| formula | system | theory | remark | result |
|---|---|---|---|---|
| gas-phase reaction MoO2Br2 + Si(CH3)(OSiH3)3 → MoO(OSi(OSiH3)3)(CH3)Br2 | second reactant: a molecular model of a methyl; surface modeled: a low-k organosilicate | ωB97X-D3(BJ) (ωB97X-V for some structures) | another of the model's groups binds in the highest saddle, which may lie too low | activation entropy at 298 K and 1 bar (from separated reactants, singlet path) -221.2 J/(mol K); zero-point contribution to the activation enthalpy (from separated reactants, singlet path) 2.3 kJ/mol |
| Si$_{3}$N$_{4}$ | Si PKA, β-Si$_{3}$N$_{4}$ type, single 56.3 eV recoil event from a site 4-fold coordinated by N, 182-atom simulation cell at 0 K, initial velocity along [-0.11 -0.13 0.24 1], 23° from head-on with a bonded atom, N lying 1.6 Å along the initial line of flight and 0.7 Å off it | HSE06 on r2SCAN geometries | not checked against measurements | energy stored in the relaxed damage 10.37 eV |